[EAM (force field)] trigonal Ag₃Cu₄Al₃ (P3m1, trigonal): C44 = 26.39 GPa, Poisson's ratio (Voigt–Reuss–Hill average) = 0.372, isotropic aggregate V_P = 4.587 km/s, transverse wave speed c_T in a polycrystalline solid = 2.073 km/s, Debye temperature Θ_D from the average sound velocity = 281.8 K
[PET-MAD-S 1.6 (machine-learned potential)] tetragonal Au₄NBr (I4̄m2, tetragonal): C44 = 4.13 GPa, Poisson's ratio (Voigt–Reuss–Hill average) = 0.456
[Stillinger-Weber (force field)] hexagonal Hg₂SSe (P6₃mc, hexagonal): C44 = 19.19 GPa, Poisson's ratio (Voigt–Reuss–Hill average) = 0.340, isotropic aggregate V_P = 3.314 km/s, transverse wave speed c_T in a polycrystalline solid = 1.631 km/s, Debye temperature Θ_D from the average sound velocity = 182.8 K
[rigid-ion Morse (force field)] tetragonal Ca₂SnTiO₆ (P4/mmm, tetragonal): C44 = 96.83 GPa